monoclinic HfO<sub>2</sub> in P2<sub>1</sub>/c, Si<sub>Hf</sub>–Nb<sub>Hf</sub>, charge +1, C1 symmetry, local vibrational mode: the highest of 2, mainly a stretch of O-Si
functional: r2SCAN meta-GGA
normalized kinetic energy distribution (KED) weight in the mode for a neighboring O atom 1.64 Å away from the defect's Si: 0.73
fractional contribution of the defect's silicon atom to the kinetic energy of the mode: 0.18
normalized kinetic energy distribution (KED) weight in the mode for a neighboring O atom 1.72 Å away from the defect's Si: 0.04

isolated Ta adatom on Cu(111)
functional: r²SCAN+rVV10
remark: this method missed its lab check on metal adatoms
atomic adsorption energy with respect to the isolated atom (negative means binding): -4.079 eV

hydrogenated amorphous silicon carbonitride (SiCN:H) with 39% H
functional: r²SCAN+rVV10
remark: the glass is a bond-switching model
computed E<sub>g</sub> (tail states included): 3.95 eV

loss of F⁻ from WSF<sub>2</sub> on gas-phase electron attachment to leave neutral WSF
functional: r²SCAN-D4//ωB97X-D3(BJ)
remark: not checked against measurements
0 K thermochemical threshold energy: 2.83 eV

cubic LiIrAl<sub>2</sub> in Fm-3m
functional: r2SCAN meta-GGA
remark: not checked against measurements
combined area of the spin-up and spin-down Fermi surfaces: 36.2 Å⁻²
average Fermi velocity: 9.07 ×10⁵ m/s
N(E<sub>F</sub>): 0.370 states/(eV atom)

an O vacancy near the interface of Si2N2O on Si(001), 2.3 Å into the amorphous Si2N2O from interface 2, at a site bonded to 2 Si
functional: HISS
remark: one site in one model; a metastable level in HSE06; includes a wider rearrangement of the stack; the same calculation in HSE06 missed its lab check
E(+2/+1) − E<sub>V</sub>, with E<sub>V</sub> of Si: 0.08 eV

a-InGaZnO<sub>4</sub> (low density, 5.53 g/cc), In atom (bonded to 5 O at 2.03 to 2.15 Å), melt-quench model no. 5, without defects
functional: LAK on r²SCAN geometries
remark: such values missed their lab check, which had only other elements; a learned potential made the glass
C_Q(¹¹⁵In): 319 MHz

the reaction CHCCHCHCO* → CCHCHCO* + CH* on Mo(110)
functional: harmonic transition-state theory on r²SCAN+rVV10//rev-vdW-DF2
remark: the same calculation in rev-vdW-DF2 missed its lab check on barriers
log10(k<sub>f</sub>/s⁻¹) at 200 °C: 5.3
log10(k<sub>f</sub>/s⁻¹) at 300 °C: 6.7
log10(k<sub>f</sub>/s⁻¹) at 400 °C: 7.7
log₁₀(k_−1/s⁻¹), reverse step, per site with θ = 1 for each reacting adsorbate, T = 300 °C: 3.6

amorphous SiO2 with 4.1 OH per nm², isopropoxodimethylaluminium adsorbed on a full inhibitor layer of bis(dimethylamino)dimethylsilane (bound by SiMe2(NMe2)2 + H* → SiC4H12N* + C2H7N; 2.1 per nm²), 1.45 nm² cell, gas at 10 Pa
functional: transition-state theory on rev-vdW-DF2//r²SCAN+rVV10
remark: not checked against measurements; one patch of a glass that a learned potential made; the slab has a lower form; with estimated vibrations
log10(θ) at adsorption-desorption equilibrium for the intact molecule, 250 °C, reactions ignored: -5.2

gaseous Sn(iPr)(NMe2)3⁺, doublet, cation of: tris(dimethylamido)(isopropyl)tin
functional: ωB97X-D3(BJ)
Hirshfeld charge on Sn: 0.65 e
isopropyl Hirshfeld charge: 0.07 e
least positive Hirshfeld partial charge on a dimethylamido (NMe2) ligand: -0.07 e
max q<sub>Hirshfeld</sub>(NMe2 ligand): 0.40 e
Hirshfeld spin density on Sn: 0.02
Hirshfeld spin population on the isopropyl ligand: 0.00

reaction star-C4* → CCC* + C* on Al-terminated θ-CuAl2(001), star-C4: three bare carbon atoms around a fourth
functional: harmonic transition-state theory on rev-vdW-DF2
remark: this method missed its lab check on barriers; the surface itself rearranges
log10(k<sub>f</sub>/s⁻¹) at 200 °C: 6.8
log10(k<sub>f</sub>/s⁻¹) at 300 °C: 7.9
log10(k<sub>f</sub>/s⁻¹) at 400 °C: 8.7
log₁₀(k_−1/s⁻¹), reverse step, per site with θ = 1 for each reacting adsorbate, T = 300 °C: -0.7

orthorhombic ScPtZn in Cmcm, r2SCAN-optimized geometry with lattice parameters a < c < b
functional: LAK
ρ₀λ product along a (constant mean free path approximation): 9.84 ×10⁻¹⁶ Ω m²
(ρ₀λ)_b, constant mean free path: 17.9 ×10⁻¹⁶ Ω m²
ρλ along the c axis at constant λ: 14.7 ×10⁻¹⁶ Ω m²
resistivity scaling figure of merit ρλ (constant-λ approximation, from orientation-averaged σ): 13.3 ×10⁻¹⁶ Ω m²

the gas-phase reaction CH3CH2NHCH3 → CH3CH2NH + CH3
functional: a collision-limit estimate on CCSD(T)//PBE0-D3(BJ) with Lindemann falloff
remark: not checked against measurements
log10 of the upper-bound first-order rate constant (s⁻¹) at 300 °C under 100 Pa of N<sub>2</sub>: -12.0

Si in Fd-3m, In on Si's site at the extrinsic stacking fault on (111), charge -1, relative to its site in the bulk
functional: HSE06 on r²SCAN geometries (VASP)
remark: not checked against measurements
relative energy of the site with local cubic stacking at a distance of 1.2 Å from the middle of the fault: -0.028 eV
relative energy of the site with local hexagonal stacking at a distance of 2.0 Å from the middle of the fault: -0.065 eV
relative energy of the site with local hexagonal stacking at a distance of 4.3 Å from the middle of the fault: -0.069 eV

cubic GaAs in F-43m, As-core 90° Shockley partial with As on the Ga site,, Burgers vector 1/6⟨112⟩, line along ⟨110⟩, glide plane (111), core structure: glide set, with the double-period reconstruction, one defect per 16.0 Å of line
functional: r2SCAN meta-GGA
remark: this method missed its lab check in Si; includes the potential of a charged line, which depends on the cell
binding energy to the dislocation (positive = attractive) at a Fermi level 0.2 eV above the VBM: 0.72 eV
binding energy to the dislocation (positive = attractive) at a Fermi level 0.82 eV above the VBM: 2.03 eV

amorphous gallium-zinc oxide (1:2 Ga:Zn), O atom (bonded to 4 Zn at 1.94 to 2.06 Å), melt-quench model no. 2, without defects
functional: r2SCAN meta-GGA
remark: such values missed their lab check; a learned potential made the glass
oxygen-17 quadrupolar coupling C_Q: -2.30 MHz
quadrupolar asymmetry parameter η<sub>Q</sub>: 0.52